{"compound": "Cs2Pb2BrCl5", "space_group": "I4/mmm, tetragonal", "method": "PBEsol", "formation energy [eV per atom]": -1.52}
{"compound": "ordered Sn0.5Ge0.5O", "space_group": "P4/nmm, tetragonal", "method": "LDA", "formation energy [eV per atom]": -1.41}
{"compound": "elpasolite K2NaFeF6", "method": "PBE+U", "formation energy [eV per atom]": -2.97}
{"compound": "ordered Hf0.5Zr0.5C", "space_group": "R-3m, rhombohedral", "method": "optB88-vdW", "formation energy [eV per atom]": -1.06}
{"compound": "ordered Zn0.8Hg0.2S", "space_group": "I-4m2, tetragonal", "method": "MACE-MPA-0 (machine-learned potential)", "formation energy [eV per atom]": -0.67}
{"compound": "LuAlO3", "space_group": "I4/mcm, tetragonal", "method": "SCAN", "remark": "doubtful: it includes the strain energy of another functional's geometry", "formation energy [eV per atom]": -3.66}
{"compound": "Ta3Al5", "space_group": "Pmmm, orthorhombic", "method": "PBEsol", "formation energy [eV per atom]": -0.22}
{"compound": "HfW2N3", "space_group": "I4/mmm, tetragonal", "method": "MACE-MPA-0 (machine-learned potential)", "formation energy [eV per atom]": -0.66}